Calculations on the (100) surface of V4Co5 (space group I4/mmm) (7.6 Å film) with DFT (r2SCAN) yield a work function of 4.04 eV.

Calculations on the (110) surface of Ca3Mg2Ag (space group P4/mmm) (7.9 Å film) with DFT (PBEsol) yield a work function of 2.98 eV.